First-principles data

According to r²SCAN, intrinsic part, bands filled at 300 K, Pa2Pt [Fmmm] has a r²SCAN intrinsic SHC for a spin current polarized along its flow direction of 441 ħ/e S/cm and a spin Hall conductivity σSH from the r2SCAN meta-GGA of 332 ħ/e S/cm.